Simulation summary

Compound; Symmetry; System; Method; Result
NaPd6Zn2; P42/mnm; -; r2SCAN meta-GGA; atomic volume 15 A^3/atom
Mg2CdSe3; Cc; neutral Se vacancy; HSE06 hybrid DFT; total magnetic moment difference (cell with one vacancy minus perfect cell) 0.00 μ_B